DFT results

At the HSE06 level, a regular Si atom (as a self-trapping site) near the interface of nitrided SiO2 on Si(001) (site with 2 N and 2 O neighbors in amorphous SiO$_{2}$, 2.8 Å away from interface 1) (remark: one site in one model; shallow levels aren't counted) shows a stable charge across the gap of Si of 0.00 e.
According to HSE06, O_i near the interfaces of the HfO$_{2}$/SiO$_{2}$/Si(110) stack (4.0 Å into the amorphous HfO2 from interface 3, the second interface of SiO2 with HfO2, bonded to 2 Hf + 1 O at charge 0, bonded to 3 Hf at charge -2) (remark: one site in one model; shallow levels aren't counted; the defect moves or rebonds away from this site; its depth differs with its charge) has a stable charge across the gap of Si of -2 e.
At the r²SCAN level, interstitial O near the interface of HfO2 on Si(001) (7.8 Å into the Si from interface 2, the lower (001) face of Si against HfO2, bonded to 2 Si at charge 0) (remark: one site in one model; shallow levels aren't counted) shows a stable charge across the gap of Si of 0.00 e.
At the TASK level, interstitial H near the interface of Al2O3 on Si(001) (0.0 Å into the amorphous Al2O3 from interface 2, the lower (001) face of Si against Al2O3, bonded to 1 Si at charge +1, bonded to 1 Si at charge -1) (remark: one site in one model; shallow levels aren't counted) shows a stable charge across the gap of Si of -1 e.
According to TASK, O_i in the interfacial region of Si$_{4}$O$_{5}$N$_{2}$ on Si(001) (0.5 Å into the amorphous Si4O5N2 from interface 1, bonded to 2 Si at charge 0) (remark: one site in one model; shallow levels aren't counted; the defect moves or rebonds away from this site) has a stable charge across the gap of Si of 0.00 e.